Simulation summary

compound; space group; case; theory; remark; result
single Ir adatom at a B-type step on Ir(111) with Ru in every other edge site; -; -; transition-state theory on PBEsol; "the same calculation in r2SCAN+rVV10 missed its lab check on barriers; the added element's arrangement is assumed"; "rate per path of hopping along the step's foot (25 °C) 8.4e-05 s⁻¹; rate per path of hopping along the step's foot (100 °C) 0.14 s⁻¹; rate per path of hopping along the step's foot (250 °C) 710 s⁻¹; rate per path of hopping along the step's foot (400 °C) 79000 s⁻¹"
gaseous GeCl(NH2)2; -; name: diamidochlorogermanium; ωB97M-V without VV10//ωB97X-D3(BJ); -; dipole moment 2.00 D
stepped Ta(110) surface with a single Ir adatom at a close-packed step; -; -; GGA-PBEsol; -; "distance to the nearest Ta atom (at the step's foot) 2.42 Å; Bader charge (at the step's foot) -1.27 e; magnitude of its Hirshfeld spin moment (at the step's foot) 0.00 μB"
AlCl_ads → Al_ads + Cl_ads on the (110) surface of tungsten; -; -; harmonic transition-state theory on rev-vdW-DF2; "this method missed its lab check on barriers; DFT didn't follow the whole path"; "log10 of the forward rate constant in s⁻¹ (200 °C) 7.9; log10 of the forward rate constant in s⁻¹ (300 °C) 8.6; log10 of the forward rate constant in s⁻¹ (400 °C) 9.2; log10 of the backward rate constant in s⁻¹ (300 °C, per site at unit coverages) 8.1; log10 of the reaction probability per collision from the gas (300 °C) 0.0"
F-terminated Si(100)-(2×1) (one F per dimer atom); -; "etch step F2(g) → F (on a further Si) + F (on the site's neighbour Si and the site's own Sn), with the surface's Si-Sn (the named bond) parted (the first reaction of F2 near the Sn-Si back bond of (*Si)2SnF2; once the site has reacted with 1 F2; Sn in place of the reacting Si atom), A_cell = 1.18 nm²"; r²SCAN+rVV10; its k-points omit Γ, so the gap may be too wide; "highest occupied level of the slab (before the step, relative to vacuum) -6.93 eV; lowest unoccupied level of the slab (before the step, relative to vacuum) -5.52 eV"
non-crystalline Ga-Zn oxide of metal composition Ga:Zn = 1:2; -; "Zn atom (neighbours O at 1.96, 2.08 and 2.08 Å; nearest metal Zn at 2.75 Å; 1.72 Å from the defect) with the most spin in its sphere at an O vacancy (charge +1; the missing O was bonded to 1 Ga and 2 Zn; nearest metals Zn at 1.7 Å, Ga at 1.9 Å, Zn at 2.5 Å, Zn at 3.4 Å and Zn at 3.4 Å)"; HSE06 on r²SCAN geometries; "a learned potential made the glass; this form is never the stable one in HSE06"; "net s spin on the atom (in its PAW sphere) 0.078 electrons; net p spin on the atom (in its PAW sphere) 0.057 electrons; net d spin on the atom (in its PAW sphere) -0.003 electrons"
clean 2×1 Si(001) with all top-layer sites occupied by phosphorus; -; neutral As atom on Si's site, in-plane supercell area 2.36 nm²; rev-vdW-DF2//r²SCAN+rVV10; r2SCAN+rVV10 missed its lab check; "segregation energy from the ninth atomic layer to the second atomic layer (negative if favourable) -0.04 eV; segregation energy from the ninth atomic layer to the third atomic layer (between the dimer rows) (negative if favourable) 0.05 eV; segregation energy from the ninth atomic layer to the third atomic layer (under a dimer row) (negative if favourable) -0.12 eV; segregation energy from the ninth atomic layer to the fourth atomic layer (between the dimer rows) (negative if favourable) 0.06 eV; segregation energy from the ninth atomic layer to the fourth atomic layer (under a dimer row) (negative if favourable) -0.03 eV; segregation energy from the ninth atomic layer to the sixth atomic layer (negative if favourable) 0.01 eV"
an isolated pair of neutral Mg and Xe atoms; -; lowest electronic state found, relative to the separate atoms; scalar-relativistic ωB97M-V; not checked against measurements; "interaction energy (1.8 Å apart) 9.609 eV; interaction energy (2 Å apart) 5.351 eV; interaction energy (2.2 Å apart) 3.102 eV; interaction energy (2.4 Å apart) 1.866 eV; interaction energy (2.6 Å apart) 1.147 eV; interaction energy (2.8 Å apart) 0.705 eV"
LaIr3; R-3m; r2SCAN-relaxed structure; r²SCAN + Boltzmann transport with a constant mean free path; not checked against measurements; "transverse orbital magnetoresistance Δρ/ρ (averaged over three axes, with field times mean free path at 100 T nm) 3.9 %; transverse orbital magnetoresistance Δρ/ρ (averaged over three axes, with field times mean free path at 1000 T nm) 82 %; longitudinal orbital magnetoresistance Δρ/ρ (averaged over three axes, with field times mean free path at 100 T nm) 1.9 %; longitudinal orbital magnetoresistance Δρ/ρ (averaged over three axes, with field times mean free path at 1000 T nm) 31 %"
cyclo[C(CCH)CHCH(O)CHCH]* + * → cyclo[C(CC)CHCH(O)CHCH]* + H* over Ru(10-11); -; -; rev-vdW-DF2; -; "C-H distance in the transition state (breaking bond) 1.54 Å; magnitude of the transition state's imaginary frequency (rigid slab) 836 cm-1; net Bader charge on the adsorbate in the transition state -1.51 e; zero-point correction to the forward barrier -0.13 eV"
rock-salt ZrN; Fm-3m; S on N's site next to a vacancy of N, in the lowest form on its migration path; r²SCAN; "a rival form or path lies close; not checked against measurements"; "lowest principal value of the elastic dipole (positive if it expands the crystal) 18.2 eV; middle principal value of the elastic dipole (positive if it expands the crystal) 18.7 eV; highest principal value of the elastic dipole (positive if it expands the crystal) 19.8 eV"
α-cristobalite SiO2(101) terminated by 4.9 non-geminal single silanol groups per nm²; -; "reaction O-HfCl3* + iPrOH → O-HfCl2(OiPr)* + HCl (co-reactant's ligand exchange; following O-H* + HfCl4 → O-HfCl3* + HCl; the grafted Hf is bonded to one O and one OH of the surface), in-plane supercell area 1.63 nm²"; transition-state theory on RPBE//r²SCAN+rVV10; "r2SCAN+rVV10 missed its lab check on barriers; the products lie above the transition state"; log10 of the rate constant of crossing the barrier in s⁻¹ (from the adsorbed state, 400 °C) 8.2